compound; symmetry; method; remark; result; measured
Rb5NaSe3; Amm2; r²SCAN+rVV10; -; total magnetic moment per atom 0.0 μ_B/atom; -
Li2FeCrO4; Imma; PBE; -; average volume per atom 9 A^3/atom; -
CaYPdCu; P4/nmm; r2SCAN; -; total magnetic moment per atom 0.0 μ_B/atom; -
potassium tetrafluoroaurate(III) (KAuF4); Pm-3m; HSE06; -; computed min. direct gap 4.86 eV; -
CaAuAs; P6_3/mmc; r²SCAN+rVV10; -; total magnetic moment per atom 0.0 μ_B/atom; -
RhZn; Pm-3m; r2SCAN; -; formation energy -0.4 eV per atom; -
Ca7UP2; R-3m; r2SCAN; -; total magnetic moment per atom 0.0 μ_B/atom; -
RuWBr6; P-31m; r²SCAN+U+rVV10; -; average volume per atom 28 A^3/atom; -
dilead trioxide (Pb2O3); P6_3; r2SCAN; -; formation energy -0.9 eV per atom; Pb2O3 (P21/c): formation enthalpy -491.7 kJ/mol (298 K)
thallium monochloride (TlCl); P6_3/mmc; HSE06; -; computed min. direct gap 3.12 eV; TlCl (CsCl structure, Pm-3m): smallest direct gap 3.41 eV (4.2 K, X6+ to X6-)
YTiGe; I4/mmm; PBE; -; "max. atomic moment 0.78 μ_B; magnetization 0.28 T; Fermi-level spin polarization magnitude 6 %; energy of the lowest non-ferromagnetic order relative to the ferromagnetic state 21 meV per magnetic atom"; -
HgAu2S2; C2/m; r2SCAN; -; r2SCAN electronic dielectric constant 7.27; -
CoMnF6; C2; r²SCAN+U; -; formation energy -2.5 eV per atom; -
KLaCo4As4; P4/mmm; r2SCAN; the magnetic order is undecided; "max. atomic moment 0.95 μ_B; magnetization 0.00 T; Fermi-level spin polarization magnitude 0.0 %; energy of the lowest non-ferromagnetic order relative to the ferromagnetic state -1 meV per magnetic atom"; -
K2NaScCl6; Fm-3m; HSE06; -; computed E_g 5.5 eV; -
CsBiO2; Pbcm; r²SCAN+rVV10; -; K_0 17 GPa; -